DFT results

TiZrHfN3 [P3m1, no. 156] by DFT (PBEsol) => density of states within about 0.4 eV of the Fermi energy 0.342 states/eV per atom
Ag9In2Sn [P2/m] by DFT (r2SCAN) => density of states within about 0.4 eV of the Fermi energy 0.281 states/eV per atom
NbTiC2 [R-3m, no. 166] by DFT (LDA) => density of states within about 0.4 eV of the Fermi energy 0.322 states/eV per atom
NbTa2C3 [P-3m1, no. 164], neutral C vacancy (next to 3 Nb and 3 Ta), 24 atoms per supercell by optB88-vdW => density of states within about 0.4 eV of the Fermi energy 0.366 states/eV per atom
Ga3NaK [I4/mmm, no. 139] by vdW-DF-cx => density of states within about 0.4 eV of the Fermi energy 0.192 states/eV per atom, maximum zone-centre phonon frequency ω_max of the modelled cell 298.7 cm^-1
CuNiTi [I4mm, no. 107] by optB86b-vdW => density of states within about 0.4 eV of the Fermi energy 0.530 states/eV per atom
Ni6FeMn [P4/mmm, no. 123], -2% biaxial strain in the (001) plane by vdW-DF => density of states within about 0.4 eV of the Fermi energy 0.863 states/eV per atom, spin polarization near the Fermi level -33.91 %, highest spin magnetic moment among all atomic sites 3.379 μ_B
NbSi2C3 [P3m1, no. 156], P at the C position (next to 1 Nb and 3 Si), substituted fraction x = 1/12 by DFT (r2SCAN) => density of states within about 0.4 eV of the Fermi energy 0.282 states/eV per atom
Ti4Hf2C3N3 [P1, no. 1], F at the C position (site 3 of 3), substituted fraction x = 1/6 by DFT (r2SCAN) => density of states within about 0.4 eV of the Fermi energy 0.345 states/eV per atom
Ni3ZnO4 [Pm-3m, no. 221] by DFT (PBEsol) (remark: not the ground state) => density of states within about 0.4 eV of the Fermi energy 0.682 states/eV per atom, spin polarization near the Fermi level -22.76 %, highest spin magnetic moment among all atomic sites 0.924 μ_B, enthalpy of mixing ΔH_mix from the Fm-3m end members NiO and ZnO 14.68 meV per atom, maximum zone-centre phonon frequency ω_max of the modelled cell 468.6 cm^-1
TiSe2 (titanium diselenide), vanadium at the Ti position in a sheet, substituted fraction x = 1/12 by DFT (PBE) => density of states within about 0.4 eV of the Fermi energy 0.326 states/eV per atom, spin polarization near the Fermi level 21.88 %, net μ_spin per cell 1.47 μ_B, highest spin magnetic moment among all atomic sites 1.147 μ_B
C15 HfW2 [Fd-3m] by LAK => density of states within about 0.4 eV of the Fermi energy 0.392 states/eV per atom
SbNbS4 [P3m1, no. 156], Mo at the Nb position, substituted fraction x = 1/4 by r²SCAN+rVV10 => density of states within about 0.4 eV of the Fermi energy 0.436 states/eV per atom
TiZrSi2 [P21/m, no. 11], Al at the Si position (next to 2 Si, 3 Ti and 4 Zr), with 6.25% aluminum by DFT (PBEsol) => density of states within about 0.4 eV of the Fermi energy 0.383 states/eV per atom
Pt2HfSe3S2Te [Cm, no. 8] by optB88-vdW (remark: doubtful) => density of states within about 0.4 eV of the Fermi energy 0.198 states/eV per atom
InNbTiC [P-6m2, no. 187], Pb at the In position (next to 6 In and 6 Nb), substituted fraction x = 1/8 by DFT (LDA) => density of states within about 0.4 eV of the Fermi energy 0.401 states/eV per atom
Hf3S2Se3Te [P3m1, no. 156], neutral Te vacancy, 36 atoms per supercell by PBE+D3(BJ) (remark: doubtful) => density of states within about 0.4 eV of the Fermi energy 0.254 states/eV per atom
HgSnSeTe [Pm, no. 6], -1.6% biaxial strain in the (100) plane, {100} in the parent tetragonal cell by DFT (LDA) => density of states within about 0.4 eV of the Fermi energy 0.380 states/eV per atom
MoW2TaS8 [Pmm2, no. 25], Ga at the W position (site 1 of 2), substituted fraction x = 1/4 by DFT (PBE) => density of states within about 0.4 eV of the Fermi energy 0.244 states/eV per atom
Al2Ru4NbTi [R-3m, no. 166], neutral Ru on the Ti site, 32 atoms per supercell by r²SCAN+D3(BJ) (remark: doubtful) => density of states within about 0.4 eV of the Fermi energy 0.449 states/eV per atom
TaNb3C3 [R3m], W substituting for Ta, 1 in 4 by DFT (r2SCAN) => density of states within about 0.4 eV of the Fermi energy 0.338 states/eV per atom
CoBi [P63/mmc] by DFT (PBEsol) => density of states within about 0.4 eV of the Fermi energy 0.965 states/eV per atom
CsCl-type CuY, La at the Y position, with 6.25% lanthanum by DFT (PBE) => density of states within about 0.4 eV of the Fermi energy 0.733 states/eV per atom
Z-phase CrNbN by DFT (r2SCAN) => density of states within about 0.4 eV of the Fermi energy 0.360 states/eV per atom
ZnAl7Th4 [C2221, no. 20], middle one of the dopant pairs by DFT (r2SCAN) => density of states within about 0.4 eV of the Fermi energy 0.774 states/eV per atom, binding energy E_b of the defect pair (negative for attraction) 0.006 eV
TiWO4 [Imm2, no. 44], Al at the Ti position, substituted fraction x = 1/4 by optB88-vdW => density of states within about 0.4 eV of the Fermi energy 0.577 states/eV per atom
Pt2CuAl6 [P-3m1] by DFT (PBEsol) => density of states within about 0.4 eV of the Fermi energy 0.333 states/eV per atom
ReNbSi [P-62m, no. 189] by DFT (LDA) => density of states within about 0.4 eV of the Fermi energy 0.587 states/eV per atom
Nb4As3P [Cm, no. 8], Se at the P position, substituted fraction x = 1/6 by rev-vdW-DF2 => density of states within about 0.4 eV of the Fermi energy 0.296 states/eV per atom
Zr2CS MAX phase [P63/mmc] by DFT (PBE) => density of states within about 0.4 eV of the Fermi energy 0.230 states/eV per atom
ScLaH4 [R-3m, no. 166], neutral Sc vacancy, 24 atoms per supercell by DFT (LDA) => density of states within about 0.4 eV of the Fermi energy 0.250 states/eV per atom
Mo3WTaP5 [P3m1, no. 156], neutral Mo on the P site (site 4 of 5), 30 atoms per supercell by DFT (r2SCAN) => density of states within about 0.4 eV of the Fermi energy 0.377 states/eV per atom